CuAl2-type Mo2B, +2% biaxial strain parallel to (001) by DFT (PBEsol) => DOS near EF (about ±0.2 eV) 0.761 states/eV per atom, E(ε) − E(0) 14.96 meV atom⁻¹, direction-averaged in-plane stress σip (positive for tension) 9.810 GPa
tetragonal PdAg3 in I4/mmm, ε_[001] = -1.5%, uniaxial by PET-OMat-S (machine-learned potential) (remark: without LO-TO splitting) => top zone-centre optical mode 176 cm^-1
BiSb3S6, two-dimensional (2D) nanosheet, in-plane εxx = εyy = +1.6% by PW91 => EA 5.22 eV
YGa2N3 in P-3m1 by DFT (PBE) => volume 11.4 Å³/atom
orthorhombic ordered Hf0.5Ti0.5Ge in Cmmm, ε_[010] = +1.5%, uniaxial by r2SCAN+rVV10 => DOS near EF (about ±0.2 eV) 0.408 states/eV per atom
YAlO3 in R32, -2% uniaxial strain along [0001] by DFT-LDA (remark: doubtful) => harmonic average of the effective mass of holes over crystal directions 1.715 mₑ
zinc blende CuCl by GFN1-xTB (tight binding) => theoretical band gap 1.76 eV; vs experiment: band gap = 3.4 eV
hexagonal ordered W0.5Mo0.5SeTe in P-6m2, -0.75% biaxial strain parallel to (0001) by r2SCAN+D3(BJ) => theoretical band gap 0.48 eV